Formula & Space group & Case & Theory & Remark & Electron effective mass [electron masses] \\
\hline
SnGeBi4Te8 & P2/m & isolated sheet, 2 layers & rVV10 & - & 0.10 \\
Sr2SbBr & I4_1/amd & - & vdW-DF2 & - & 0.18 \\
calcium magnesium fluoride CaMg3F8 & Pm-3m & - & DFT-HSE06 & - & 0.51 \\
AlPSe3 & R3 & isolated sheet, 2 layers & HSE06+D3(BJ) & doubtful & 0.22 \\
Sc4Sb3AsO12 & R3m & - & MS2 & - & 0.69 \\
GaSeF & Pnnm & - & r2SCAN+D3(BJ) & - & 0.27 \\
ZnMg5S5Se & R3 & - & DFT-PBEsol & - & 0.23 \\
InSeF & C2/m & - & BEEF-vdW & - & 0.26 \\
nickel pyrovanadate (Ni2V2O7) & C2/c & - & r2SCAN+rVV10 & not the ground state & 2.06 \\
ScBi2Se4Cl & C2/m & - & DFT-PBEsol & - & 0.20 \\
Hf2SSe3 & Pmn21 & - & HISS & - & 0.53 \\
Al8As3PSb4 & C2 & - & DFT-r2SCAN & doubtful & 0.33 \\